We ran binary-encounter-Bethe (BEB) theory on G0W0 levels//ωB97X-D3(BJ) on gaseous SiCl(NHMe) (name: chloro(methylamido)silicon) (remark: not checked against measurements) and found that its electron energy at which the ionization cross section peaks is 67 eV.
When gaseous GaMe2(NH2) (name: amidodimethylgallium) is calculated with binary-encounter-Bethe (BEB) theory on G0W0 levels//ωB97X-D3(BJ) (remark: not checked against measurements), the electron energy at which the ionization cross section peaks is 74 eV.
When gaseous SeMe(NHMe) (name: methyl(methylamido)selenium) is calculated with binary-encounter-Bethe (BEB) theory on G0W0 levels//ωB97X-D3(BJ) (remark: not checked against measurements), the electron energy at which the ionization cross section peaks is 68 eV.
When gaseous C6H5I (name: iodobenzene) is calculated with binary-encounter-Bethe (BEB) theory on G0W0 levels//ωB97X-D3(BJ) (remark: not checked against measurements), the electron energy at which the ionization cross section peaks is 66 eV.
When gaseous TeCl(SMe) (name: chloro(methanethiolato)tellurium) is calculated with binary-encounter-Bethe (BEB) theory on G0W0 levels//ωB97X-D3(BJ) (remark: not checked against measurements), the electron energy at which the ionization cross section peaks is 60 eV.
We ran binary-encounter-Bethe (BEB) theory on G0W0 levels//ωB97X-D3(BJ) on gaseous Ge(SiMe3)Cl3 (name: trichloro(trimethylsilyl)germane) (remark: not checked against measurements) and found that its electron energy at which the ionization cross section peaks is 67 eV.
When gaseous GeOCl2 (name: dichlorooxogermanium) is calculated with binary-encounter-Bethe (BEB) theory on G0W0 levels//ωB97X-D3(BJ) (remark: not checked against measurements), the electron energy at which the ionization cross section peaks is 74 eV.
When gaseous InH2(tBu) (name: (tert-butyl)dihydridoindium) is calculated with binary-encounter-Bethe (BEB) theory on G0W0 levels//ωB97X-D3(BJ) (remark: not checked against measurements), the electron energy at which the ionization cross section peaks is 72 eV.
We ran binary-encounter-Bethe (BEB) theory on G0W0 levels//ωB97X-D3(BJ) on gaseous SMe (name: methanethiyl radical) (remark: not checked against measurements) and found that its electron energy at which the ionization cross section peaks is 65 eV.